DFT results

When N3Nb2PTa2 (C2) is calculated with PBE (remark: doubtful: it includes the strain energy of another functional's geometry), the energy of mixing from TaNbP2 and TaNbN2 in the Imm2 structure is 251.4 meV/atom.